We ran r2SCAN with a full core hole on an O atom (neighbours Zn at 1.86 Å (which has 4 O), In at 2.06 Å (6 O), In at 2.09 Å (6 O)) in InGaZnO₄ quenched into the amorphous state at 3 K ps⁻¹ (quenched sample no. 1, free of defects, convolved with a 1 eV broadening function, energies calibrated on the observed peak of ZnO) (remark: such values missed their lab check; a learned potential made the glass) and found that its photon energy at which the O K-edge absorption cross section first reaches 0.25 Mb is 531.63 eV, its centre of gravity of the oxygen K-edge X-ray absorption spectrum over 528–548 eV is 538.73 eV, its O K-edge XAS peak position (1st of 4 peaks) is 533.5 eV, its energy of the 2nd of 4 peaks in the O K-edge XANES is 539.7 eV, its energy position of peak 3 of 4 in the O K-edge absorption spectrum is 542.6 eV and its E_peak (O K-edge XAS, peak 4 of 4) is 544.8 eV.